DFT results

When the elementary step *Zn(C2H5) + *RuF5 → *Zn(C2H5)F + *RuF4 on the Ru(0001) surface is calculated with rev-vdW-DF2 (remark: this method missed its lab check; further bonds break past the saddle), the activation energy relative to the separately adsorbed reactants is 0.08 eV.